- Sr2InGe [Amm2]: DFT-r2SCAN mean Bader charge (Sr) 1.33 e, mean Bader charge (In) -1.07 e, mean Bader charge (Ge) -1.60 e
- LaCu5Ag [Pnma]: DFT-r2SCAN mean Bader charge (La) 1.49 e, mean Bader charge (Cu) -0.22 e, mean Bader charge (Ag) -0.37 e
- CaAgZn2F8 [I-4m2]: DFT-r2SCAN mean Bader charge (Ag) 1.34 e, mean Bader charge (Ca) 1.70 e, mean Bader charge (Zn) 1.48 e, mean Bader charge (F) -0.75 e
- C18H16BrFO2 [P1]: r²SCAN+rVV10 mean Bader charge (C) 0.12 e, mean Bader charge (H) 0.07 e, mean Bader charge (O) -1.19 e, mean Bader charge (Br) -0.09 e, mean Bader charge (F) -0.68 e
- RbAg5S3 [P-62c]: DFT-r2SCAN mean Bader charge (Rb) 0.82 e, mean Bader charge (Ag) 0.31 e, mean Bader charge (S) -0.79 e
- alpha-boron suboxide: DFT-r2SCAN mean Bader charge (B) 0.28 e, mean Bader charge (O) -1.66 e
- Ta2RhSe6 [C2/m]: r²SCAN+rVV10 mean Bader charge (Rh) 0.11 e, mean Bader charge (Ta) 1.79 e, mean Bader charge (Se) -0.62 e
- C6H6FeN3O2S [P-1]: r²SCAN+rVV10 mean Bader charge (Fe) 0.99 e, mean Bader charge (C) 0.15 e, mean Bader charge (O) -0.44 e, mean Bader charge (N) -0.39 e, mean Bader charge (H) 0.07 e, mean Bader charge (S) -0.25 e
- TlHgIBr2 [P2_1/m]: r²SCAN+rVV10 mean Bader charge (Tl) 0.68 e, mean Bader charge (Hg) 0.63 e, mean Bader charge (I) -0.30 e, mean Bader charge (Br) -0.50 e
- C12H17NOZn [P-1]: r²SCAN+rVV10 mean Bader charge (N) -1.28 e, mean Bader charge (H) 0.01 e, mean Bader charge (Zn) 1.07 e, mean Bader charge (C) 0.10 e, mean Bader charge (O) -1.25 e
- Rb2NaCaCl5 [Cmcm]: r²SCAN+rVV10 mean Bader charge (Rb) 0.85 e, mean Bader charge (Na) 0.88 e, mean Bader charge (Ca) 1.60 e, mean Bader charge (Cl) -0.84 e
- Sm2AlGe3 [Pnma]: DFT-r2SCAN mean Bader charge (Sm) 1.46 e, mean Bader charge (Al) 1.48 e, mean Bader charge (Ge) -1.46 e
- Sr3Pt2Sn4 [C2/m]: DFT-r2SCAN mean Bader charge (Sr) 1.38 e, mean Bader charge (Pt) -1.43 e, mean Bader charge (Sn) -0.32 e
- CsPbFe2Cl8 [P-1]: r²SCAN+U+rVV10 mean Bader charge (Cs) 0.90 e, mean Bader charge (Pb) 1.37 e, mean Bader charge (Fe) 1.49 e, mean Bader charge (Cl) -0.66 e
- YMg14Ti [Pm]: DFT-r2SCAN mean Bader charge (Y) 0.95 e, mean Bader charge (Mg) 0.12 e, mean Bader charge (Ti) -2.61 e
- A-site-ordered perovskite YCu3Mn4O12 [Im-3]: r²SCAN+U mean Bader charge (Y) 2.25 e, mean Bader charge (Cu) 1.22 e, mean Bader charge (Mn) 1.98 e, mean Bader charge (O) -1.15 e
- Ti9Cr4Ni [P6_3/mmc]: DFT-r2SCAN mean Bader charge (Ti) 0.81 e, mean Bader charge (Cr) -1.22 e, mean Bader charge (Ni) -2.40 e
- Zr4GaGe7 [I-4m2]: DFT-r2SCAN mean Bader charge (Zr) 1.44 e, mean Bader charge (Ga) -0.23 e, mean Bader charge (Ge) -0.79 e
- C14H12N2O10Zn [P2_1/c]: r²SCAN+rVV10 mean Bader charge (N) -1.33 e, mean Bader charge (H) 0.38 e, mean Bader charge (Zn) 1.38 e, mean Bader charge (C) 0.65 e, mean Bader charge (O) -1.25 e
- KAg2ZnF5 [Immm]: DFT-r2SCAN mean Bader charge (K) 0.90 e, mean Bader charge (Ag) 0.77 e, mean Bader charge (Zn) 1.50 e, mean Bader charge (F) -0.79 e
- NaBa4F10 [C2/m]: DFT-r2SCAN mean Bader charge (Na) 0.91 e, mean Bader charge (Ba) 1.72 e, mean Bader charge (F) -0.78 e
- NaTlCl4 [I4_1/a]: r²SCAN+rVV10 mean Bader charge (Na) 0.90 e, mean Bader charge (Tl) 1.37 e, mean Bader charge (Cl) -0.57 e
- CaNiPd3O8 [R-3m]: r²SCAN+U mean Bader charge (Ca) 1.65 e, mean Bader charge (Ni) 1.36 e, mean Bader charge (Pd) 1.45 e, mean Bader charge (O) -0.92 e
- Sr2Ni3CuSn4 [P-4m2]: DFT-r2SCAN mean Bader charge (Sr) 1.38 e, mean Bader charge (Ni) -0.58 e, mean Bader charge (Cu) -0.35 e, mean Bader charge (Sn) -0.17 e
- Cu2NiGeS4 [C2]: DFT-r2SCAN mean Bader charge (Cu) 0.56 e, mean Bader charge (Ni) 0.75 e, mean Bader charge (Ge) 1.34 e, mean Bader charge (S) -0.80 e
- Tc2O3Br4 [C2/m]: r²SCAN+rVV10 mean Bader charge (Tc) 2.00 e, mean Bader charge (O) -0.89 e, mean Bader charge (Br) -0.33 e
- Cd2Mn3O8 [C2/m]: r²SCAN+U mean Bader charge (Cd) 1.40 e, mean Bader charge (Mn) 2.00 e, mean Bader charge (O) -1.10 e
- Cs2TlTeSe [P2_1/m]: r²SCAN+rVV10 mean Bader charge (Cs) 0.76 e, mean Bader charge (Tl) 0.34 e, mean Bader charge (Te) -0.76 e, mean Bader charge (Se) -1.11 e
- Ni7AlAs2Te2 [I4/mmm]: DFT-r2SCAN mean Bader charge (Ni) -0.24 e, mean Bader charge (Al) 1.97 e, mean Bader charge (As) -0.16 e, mean Bader charge (Te) 0.00 e
- W2B (ditungsten boride) [I4/mcm]: DFT-r2SCAN mean Bader charge (W) 0.53 e, mean Bader charge (B) -1.06 e
- BiScBr6 [C2]: r²SCAN+rVV10 mean Bader charge (Bi) 1.53 e, mean Bader charge (Sc) 1.92 e, mean Bader charge (Br) -0.57 e
- TiCu2Au [F-43m]: DFT-r2SCAN mean Bader charge (Ti) 1.53 e, mean Bader charge (Cu) -0.16 e, mean Bader charge (Au) -1.21 e